Simulation summary

compound  symmetry  system  method  remark  result
MnZnP2O7  C2  -  r2SCAN  -  m_e* 0.44 m_0
MgRh5  P-62m  -  vdW-DF3-opt1  -  electronic DOS in a window of about ±0.2 eV centered on the Fermi energy 1.231 states/eV per atom
BaSrB2O5  P1  -  RS-DDH  -  calculated direct band gap 7.623 eV
PbTiF6  Fm-3m  -  PBEsol  -  V/N 20.1 Å³/atom
ω-Nb  P6/mmm  +3% strain along [1-100], no Poisson relaxation  GFN1-xTB (tight binding)  -  lowest zone-centre optic mode frequency (negative when imaginary) -110.2 1/cm
TaNbInC  P-3m1  -  MS-PBEl  -  formation energy per atom -0.45 eV/atom
LiYTe2  I41/amd  -  r²SCAN+D3(BJ)-ATM  doubtful  ⟨ε_∞⟩ 7.820; direction-averaged n(0) 2.796
LaYMn2Os2P4  C222  -  HSE06  without LO-TO splitting  highest optical phonon frequency at Γ 488 1/cm
SnPbSi2O8  Cmmm  -  PET-OMat-S (machine-learned potential)  -  V/N 10.7 Å³/atom
MgNb2Si2  P4/mbm  at the lattice parameters of MgMo2Si2  BLYP  -  electronic DOS in a window of about ±0.2 eV centered on the Fermi energy 0.700 states/eV per atom
Al2STeSe  Cc  -  r2SCAN  -  highest Γ-point phonon frequency of the simulation cell 479.6 1/cm; mixing energy relative to Al2SSe2 and Al2STe2 in the Imm2 structure 10.43 meV per atom
KLaTi2O6  C2/m  under uniaxial strain of +1% in the [010] direction  HSE06  -  calculated E_gap 5.16 eV
BaSrSe2O6  R-3  under uniaxial strain of +1% in the [1-100] direction  r2SCAN  -  low-frequency dielectric constant 10.5
TiNiAl2  P4/mmm  -  TM  -  V/N 13.7 Å³/atom
Sc4LiMg  P-1  -  PBEsol  -  G_H 25.61 GPa; Young's modulus (Voigt–Reuss–Hill average) 64.94 GPa; polycrystalline Poisson's ratio ν (Hill average) 0.268; aggregate compressional wave velocity V_P 5.572 km/s; aggregate shear-wave velocity V_S 3.138 km/s; Debye characteristic temperature from elastic data 368.4 K
Mg4CdSSe4  Imm2  -  PET-OMAD-S (machine-learned potential)  -  bulk modulus B 47 GPa
CaCu4Sn  F-43m  -  MACE-MPA-0 (machine-learned potential)  without LO-TO splitting  highest optical phonon frequency at Γ 232 1/cm
Na2CuSbS4  I-42m  -  HSE06  -  calculated direct band gap 1.989 eV
Pt8NiAu  P4/m  -  HSE06  doubtful  aggregate shear-wave velocity V_S 1.941 km/s; Debye characteristic temperature from elastic data 262.5 K
Ba2LaTaO6  C2/m  (001) plane strained biaxially by -2%  r2SCAN  -  lowest zone-centre optic mode frequency (negative when imaginary) 84.34 1/cm; ⟨ε_∞⟩ 4.337; direction-averaged n(0) 2.083
Ag2O  Pnma  -  PBEsol  -  electronic DOS in a window of about ±0.4 eV centered on the Fermi energy 0.253 states/eV per atom
ScCu2GaO4  P-3m1  pressure: 12 GPa  PET-OMat-S+D3(BJ) (machine-learned potential)  -  V/N 11.1 Å³/atom
ordered Sn0.3Si0.7  Imm2  -  r2SCAN  without LO-TO splitting  highest optical phonon frequency at Γ 466 1/cm
Heusler TiCu2Al  -  +2% equibiaxial strain in (110), other strain components zero  PET-OMAD-S (machine-learned potential)  without LO-TO splitting  highest optical phonon frequency at Γ 273 1/cm